DFT results

| compound | case | method | shortest C–Cu interatomic distance [angstrom] | Bader charge of the C solute [e] | segregation-induced normal expansion of the grain boundary, relative to the undecorated boundary [angstrom] |
|---|---|---|---|---|---|
| C at the [1-10]-tilt Σ11 (113) symmetric grain boundary in fcc Cu | interstitial, 4.72 solute atoms/nm² | DFT (r2SCAN) | 1.97 | -1.02 | 0.14 |